First-principles data

CoNi3Si8 (Pm-3m), +1.5% biaxial strain in the (001) plane by GFN1-xTB (tight binding) -> volume 14.6 Å³/atom